Calculated properties

NaInSnF6 [P312, #149] / DFT-HSE06 / calculated minimum vertical band gap 4.245 eV
Cu2HgSiSTe2Se [Cm, #8] / DFT-r2SCAN / lattice constant a 8.410 Å / cell length b 8.415 Å / unit cell dimension c 6.945 Å / ρ_calc 6.125 g/cm^3 / mean nearest-neighbour distance 2.372 Å / β (conventional cell) 127.2 deg
Fe5Al3 [Im-3m, #229] / DFT-HSE06 / mean density of states in a window of roughly ±0.2 eV centred on E_F 0.394 states/eV per atom / spin polarization near the Fermi level -46.48 % / largest local magnetic moment (spin contribution) 3.191 Bohr magnetons
Mn2N (dimanganese nitride) [P63/mmc, #194], at p = 6 GPa / DFT-HSE06 / lowest zone-center optical phonon frequency (negative if imaginary) 171.9 cm-1
RuSi (ruthenium monosilicide) [Pnma, #62] / PET-OMat-S (machine-learned potential) / E − E(CsCl-type) 57.75 meV atom⁻¹
BaCa2Mg [P4/mmm, #123] / DFT-PBEsol / lowest zone-center optical phonon frequency (negative if imaginary) 56.41 cm-1 / ab-plane electron-phonon resistivity at 300 K 53.84 uOhm cm / c-axis electron-phonon resistivity at 300 K 67.38 uOhm cm / electron-phonon mass enhancement parameter λ 0.729 / electronic MFP λ_e (T = 300 K) 4.420 nm
SrTiSi2O7 [Cmcm], +0.75% uniaxial strain along [001] / DFT-r2SCAN (remark: without LO-TO splitting) / ω_max(Γ) 1250 cm-1
Hf2Ti3N4 [P-3m1, #164] / DFT-PBEsol / mean density of states in a window of roughly ±0.2 eV centred on E_F 0.521 states/eV per atom / isotropic shear modulus μ (Hill approximation) 128.3 GPa / VRH Young's modulus 326.8 GPa / elastic stiffness constant C11 458.6 GPa / elastic stiffness constant C12 113.9 GPa / elastic stiffness constant C13 147.3 GPa
Ba2PdCuP2 [P-6m2, #187] / DFT-HSE06 / bulk modulus B 65 GPa
Rh2PtNiAl4 [R-3m, #166] / MACE-MPA-0 (machine-learned potential) (remark: doubtful: the cell is unstable against strain in DFT) / elastic stiffness constant C44 44.65 GPa / Poisson's ratio (Voigt–Reuss–Hill average) 0.376 / polycrystalline longitudinal sound velocity 5.431 km s⁻¹ / S-wave velocity of the polycrystalline material 2.422 km s⁻¹ / Debye characteristic temperature from elastic data 341.7 K
Mg4VSbAs6 [Cm, #8] / WC (remark: doubtful: it includes the strain energy of another functional's geometry) / formation energy -0.17 eV atom⁻¹
PdCu2 [C2/m, #12], at p = 8 GPa / DFT-HSE06 / volume 12.4 A^3/atom
Na2BrF [P4/mmm] / DFT-r2SCAN (remark: doubtful: the cell and its end members may not have kept one structure) / enthalpy of mixing ΔH_mix from the Fm-3m end members NaF and NaBr 231.1 meV atom⁻¹
K2FeGeTe4 [I-42m, #121] / SevenNet-l3i5+D3(BJ) (machine-learned potential) (remark: without LO-TO splitting) / ω_max(Γ) 200 cm-1
TiRhGa [P63/mmc, #194] / DFT-r2SCAN / formation energy -0.79 eV atom⁻¹
PtCd2 [Cmcm, #63], constrained to the PtAg2 lattice / HISS / mean density of states in a window of roughly ±0.2 eV centred on E_F 0.244 states/eV per atom